1. Ag2Cr3MnO8 (R3m): PBE+U theoretical band gap on the k-point mesh, which may exceed the true gap (0 if below 0.1 eV) 0.00 eV
2. MgLi (R-3m): SevenNet-l3i5 (machine-learned potential) E_form -0.02 eV/atom
3. Co2Ta (Fd-3m), +1% biaxial strain in the (111) plane: DFT-PBE total magnetic moment per atom 0.17 μB/atom
4. MoC (P63/mmc): DFT (LDA) density of states within about 0.2 eV of the Fermi energy 0.373 states/eV per atom, average vF 4.290 10⁵ m/s
5. InGaAlAs3 (Cm), -0.5% uniaxial strain along [001]: DFT-PBEsol hole eff. mass (directional harmonic avg.) 0.095 m₀, E(ε) − E(0) 0.130 meV per atom, uniaxial normal stress (compression negative) -0.319 GPa
6. lacunar spinel AlMo4S8 (F-43m), -0.75% biaxial strain in the (001) plane: DFT (LDA) max. atomic spin moment ms 0.000 μB
7. zinc-blende tantalum(IV) carbide: DFT-PBE (remark: without LO-TO splitting) top zone-centre optical mode 623 cm-1
8. lanthanum lutetium oxide (P2_1/m): DFT-PBEsol electron effective mass 1.32 m₀